{"compound": "Tc3O8", "space_group": "Cmmm", "method": "r2SCAN", "formation energy [eV/atom]": -1.49}